First-principles data

Nb<sub>5</sub>S<sub>4</sub> [I4/m], point defect P<sub>S</sub>, 1 out of 12 by r2SCAN+SOC → DOS near E<sub>F</sub> (about ±0.4 eV) 0.467 states/eV per atom
Sn<sub>2</sub>Pd<sub>9</sub>Pt [P4/mmm], point defect Pb<sub>Sn</sub>, 1 out of 8 by MS1 → DOS near E<sub>F</sub> (about ±0.4 eV) 0.917 states/eV per atom
Co13Pt3 [P-6m2], Fe substituting for Pt (site 1 of 2), 1 in 9 by r²SCAN → DOS near E<sub>F</sub> (about ±0.4 eV) 0.803 states/eV per atom, spin polarization P close to the Fermi level -67.81 %, net spin magnetic moment per cell 78.96 μ_B, highest spin moment of any atom 3.010 μ_B
Mo<sub>2</sub>NbTa<sub>3</sub> [P4/mmm], neutral point defect Vac<sub>Mo</sub>, simulation box of 24 atoms by HSE → DOS near E<sub>F</sub> (about ±0.4 eV) 0.815 states/eV per atom
rock-salt HfC, point defect Ni<sub>Hf</sub>, 1 out of 16 by HSE → DOS near E<sub>F</sub> (about ±0.4 eV) 0.108 states/eV per atom
Al<sub>3</sub>CuNi<sub>2</sub> [P2<sub>1</sub>/m], neutral point defect Vac<sub>Cu</sub>, simulation box of 24 atoms by LDA → DOS near E<sub>F</sub> (about ±0.4 eV) 0.315 states/eV per atom
Ru2Pt2NiAl5 [P4/mmm] by r2SCAN+SOC → DOS near E<sub>F</sub> (about ±0.4 eV) 0.372 states/eV per atom
In<sub>3</sub>Rh<sub>2</sub>La<sub>3</sub> [P31m] by MS-PBEl → DOS near E<sub>F</sub> (about ±0.4 eV) 0.739 states/eV per atom